With HSE, we obtain for an O vacancy with 2 neighboring O replaced by 2 N, near the a-La2O3/a-SiO2 interface (d_int = 0.5 Å (in a-La2O3, from interface #1)) (remark: one site in one model; this method missed its lab check) an isotropic 17O hyperfine splitting constant of the atom bearing the most spin density, in the +1 charge state of -69.4 MHz.
Calculations on interstitial O near the interface of amorphous Al2O3 on bixbyite In2O3(001) (2.7 Å into the amorphous Al2O3 from interface 2, bonded to 1 Al + 1 In + 1 O at charge +2, bonded to 3 Al at charge -2) with HSE (remark: one site in one model; its depth differs with its charge; this method missed its lab check) yield an isotropic 17O hyperfine splitting constant of the atom bearing the most spin density, in the +1 charge state of -53.2 MHz.